With DFT-PBE, we obtain for hexagonal NbIr3B2 (#191) an E_f of -0.27 eV atom⁻¹.
Calculations on tetragonal Cs5At4Cl (#123) with r²SCAN+rVV10 yield a net magnetization of 0.00 μB/atom.
Calculations on tetragonal VGa (#141) with DFT-r2SCAN yield an E_f of -0.20 eV atom⁻¹.
With r²SCAN+D3, we obtain for trigonal Gd6Te2S7 (#162) a cell volume per atom of 25.8 Å³/atom.